First-principles data

compound	symmetry	method	result
C₁₂H₉ClN₂O₄	P-1	r2SCAN+rVV10	2p-projected electron count per N site in the occupied bands 3.5; occupied N 2p band center relative to the valence band maximum -5.13 eV; 3p-projected electron count per Cl site in the occupied bands 1.4; occupied Cl 3p band center relative to the valence band maximum -7.56 eV
MgPd₃In₃	R-3m	r2SCAN	4d-projected electron count per Pd site in the occupied bands 9.4; occupied Pd 4d band centre relative to EF -3.43 eV; 5s-projected electron count per In site in the occupied bands 1.1; occupied In 5s band centre relative to EF -6.28 eV; 5p-projected electron count per In site in the occupied bands 2.2; occupied In 5p band centre relative to EF -3.35 eV
Sc2NiSi	P21/m	r2SCAN	3d-projected electron count per Sc site in the occupied bands 1.8; occupied Sc 3d band centre relative to EF -1.91 eV; 3d-projected electron count per Ni site in the occupied bands 8.9; occupied Ni 3d band centre relative to EF -2.13 eV; 3p-projected electron count per Si site in the occupied bands 3.5; occupied Si 3p band centre relative to EF -2.73 eV
Sr₃Au₂Ge₂	C2/m	r2SCAN	5d-projected electron count per Au site in the occupied bands 9.8; occupied Au 5d band centre relative to EF -4.59 eV; 4s-projected electron count per Ge site in the occupied bands 1.7; occupied Ge 4s band centre relative to EF -8.01 eV; 4p-projected electron count per Ge site in the occupied bands 3.6; occupied Ge 4p band centre relative to EF -1.82 eV